1. tetragonal NiCoV2Si2 (space group P-4m2, no. 115), +1% biaxial strain parallel to (001): DFT (PBEsol) (remark: doubtful) magnetization M 0.07 μ_B/atom
2. Nd2CuO4 (space group I4/mmm), at 4.5 GPa: DFT (PBEsol) magnetization M 0.80 μ_B/atom
3. cubic GaCoMnTi (space group F-43m, no. 216): AM05 magnetization M 0.23 μ_B/atom
4. Ni2AgCu5 (space group C2/m), +3% uniaxial strain along [001]: r2SCAN meta-GGA magnetization M 0.09 μ_B/atom
5. FeAu (space group R-3m): HSE06 hybrid DFT magnetization M 1.66 μ_B/atom
6. rhombohedral CuCo3MoTa (space group R3m, no. 160): HSE06 hybrid DFT magnetization M 1.33 μ_B/atom
7. C15 Co2Ta (space group Fd-3m, no. 227): LAK magnetization M 1.20 μ_B/atom
8. tetragonal Ag6MnTi (space group P4/mmm, no. 123), with the lattice vectors of TiMnPd6: DFT (PBEsol) magnetization M 0.71 μ_B/atom